Calculated properties

non-crystalline Hf31.5Mg6O49.4N13.1
functional: r²SCAN+rVV10
remark: a learned potential made the glass; this method failed its lab check; its conductivities tend to be low
Allen-Feldman thermal conductivity at 600 K: 0.949 W m-1 K-1

amorphous Sb39Ge5Se56
functional: r²SCAN+rVV10
remark: a learned potential made the glass; this method failed its lab check; its conductivities tend to be low
Allen-Feldman thermal conductivity at 600 K: 0.167 W m-1 K-1

amorphous Hf50Al26Zr15La9 oxynitride with 31% N
functional: r²SCAN+rVV10
remark: a learned potential made the glass; this method failed its lab check; its conductivities tend to be low
Allen-Feldman thermal conductivity at 600 K: 0.939 W m-1 K-1

non-crystalline InGeTe (atomic ratio In:Ge:Te = 17:22:61)
functional: r²SCAN+rVV10
remark: a learned potential made the glass; this method failed its lab check; its conductivities tend to be low
Allen-Feldman thermal conductivity at 600 K: 0.144 W m-1 K-1

amorphous Ta52Ga26Bi22 oxide
functional: r²SCAN+rVV10
remark: a learned potential made the glass; this method failed its lab check; its conductivities tend to be low
Allen-Feldman thermal conductivity at 100 K: 0.323 W m-1 K-1
Allen-Feldman thermal conductivity at 150 K: 0.431 W m-1 K-1
Allen-Feldman thermal conductivity at 200 K: 0.509 W m-1 K-1
Allen-Feldman thermal conductivity at 250 K: 0.567 W m-1 K-1
Allen-Feldman thermal conductivity at 400 K: 0.665 W m-1 K-1
Allen-Feldman thermal conductivity at 500 K: 0.697 W m-1 K-1

non-crystalline Hf15.2La11.2Al5.4Zr4.3O63.9
functional: r²SCAN+rVV10
remark: a learned potential made the glass; this method failed its lab check; its conductivities tend to be low
Allen-Feldman thermal conductivity at 600 K: 0.907 W m-1 K-1

non-crystalline AsTeSe (atomic ratio As:Te:Se = 29:33:38)
functional: r²SCAN+rVV10
remark: a learned potential made the glass; this method failed its lab check; its conductivities tend to be low
Allen-Feldman thermal conductivity at 600 K: 0.136 W m-1 K-1

non-crystalline GeTeS (atomic ratio Ge:Te:S = 36:14:50)
functional: r²SCAN+rVV10
remark: a learned potential made the glass; this method failed its lab check; its conductivities tend to be low
Allen-Feldman thermal conductivity at 600 K: 0.185 W m-1 K-1

non-crystalline GeSbSe (atomic ratio Ge:Sb:Se = 20:14:66)
functional: r²SCAN+rVV10
remark: a learned potential made the glass; this method failed its lab check; its conductivities tend to be low
Allen-Feldman thermal conductivity at 100 K: 0.127 W m-1 K-1
Allen-Feldman thermal conductivity at 150 K: 0.135 W m-1 K-1
Allen-Feldman thermal conductivity at 200 K: 0.139 W m-1 K-1
Allen-Feldman thermal conductivity at 250 K: 0.140 W m-1 K-1
Allen-Feldman thermal conductivity at 400 K: 0.143 W m-1 K-1
Allen-Feldman thermal conductivity at 500 K: 0.143 W m-1 K-1

non-crystalline Ge9.2Nb8Ta7.4Hf6.2O69.2
functional: r²SCAN+rVV10
remark: a learned potential made the glass; this method failed its lab check; its conductivities tend to be low
Allen-Feldman thermal conductivity at 600 K: 0.774 W m-1 K-1

amorphous As38Se62
functional: r²SCAN+rVV10
remark: a learned potential made the glass; this method failed its lab check; its conductivities tend to be low
Allen-Feldman thermal conductivity at 100 K: 0.138 W m-1 K-1
Allen-Feldman thermal conductivity at 150 K: 0.147 W m-1 K-1
Allen-Feldman thermal conductivity at 200 K: 0.151 W m-1 K-1
Allen-Feldman thermal conductivity at 250 K: 0.153 W m-1 K-1
Allen-Feldman thermal conductivity at 400 K: 0.156 W m-1 K-1
Allen-Feldman thermal conductivity at 500 K: 0.156 W m-1 K-1

non-crystalline Zn20Ge10.4Si9.6O60
functional: r²SCAN+rVV10
remark: a learned potential made the glass; this method failed its lab check; its conductivities tend to be low
Allen-Feldman thermal conductivity at 100 K: 0.398 W m-1 K-1
Allen-Feldman thermal conductivity at 150 K: 0.511 W m-1 K-1
Allen-Feldman thermal conductivity at 200 K: 0.583 W m-1 K-1
Allen-Feldman thermal conductivity at 250 K: 0.631 W m-1 K-1
Allen-Feldman thermal conductivity at 400 K: 0.709 W m-1 K-1
Allen-Feldman thermal conductivity at 500 K: 0.735 W m-1 K-1